crystal	case	method	remark	isotropic 91Zr hyperfine splitting constant of the atom bearing the most spin density, in the -1 charge state [MHz]
oxygen vacancy (V_O) close to the interface between amorphous ZrO2 and amorphous SiO2	4.0 Å deep in the a-ZrO2 layer measured from interface 2, bonded to 3 Zr	HSE06	one site in one model; this method missed its lab check	48.8